HSE06 predicts that an O vacancy with 2 N in place of 2 O beside it near the interface of amorphous SiO2 on amorphous InGaZnO4 (6.4 Å into the amorphous InGaZnO4 from interface 1) (remark: one site in one model; the defect moves or rebonds away from this site; this method missed its lab check) has an A_iso(14N) of the atom with the highest spin population, q = +5 of 49.0 MHz.